First-principles data

Within r2SCAN meta-GGA, an O atom (bonded to 2 In and 1 Zn; 3.38 Å from the defect) at an O vacancy holding one H (charge +1; as H on metal; the missing O was bonded to 2 Ga and 1 Zn; nearest metals Zn at 2.0 Å, Ga at 2.5 Å, Ga at 3.3 Å, In at 3.6 Å and In at 3.7 Å) in low-density non-crystalline InGaZnO$_{4}$ (mass density 4.75 g/cm³) (remark: such values missed their lab check; a learned potential made the glass; includes a lasting rearrangement of the glass) is found to have a nuclear quadrupole coupling constant C_Q of ¹⁷O of 5.17 MHz and an EFG asymmetry parameter η of 0.46.